First-principles data

| compound | symmetry | functional | r2SCAN gap with the coupling [eV] |
|---|---|---|---|
| PdSO₄ | Cc | r2SCAN + spin-orbit coupling | 1.27 |